According to PBE+U, sodium nickel trifluoride (NaNiF3) (No. 221) has a density of 3.56 g/cm³. According to r2SCAN+rVV10, Rb2NaAu3Bi2 (P2/m) has a density of 8.25 g/cm³ and a cohesive energy of 2.78 eV/atom. At the r2SCAN+U level, CrCuF5 (No. 2) shows a density of 4.09 g/cm³ and an energy above competing phases of 29 meV/atom. According to r2SCAN, ReSr2O5 (No. 12) has a density of 6.85 g/cm³, an energy above competing phases of 11 meV/atom, a cohesive energy of 5.77 eV/atom and a states at Fermi level of 0.19 per eV per atom.